TaFCl₃⁺ formation from gas-phase TaF₂Cl₃ (e⁻ + TaF₂Cl₃ → TaFCl₃⁺ + F + 2e⁻) by B2GP-PLYP-D3(BJ)//ωB97X-D3(BJ) (remark: not checked against measurements) → thermochemical threshold energy at 0 K 12.76 eV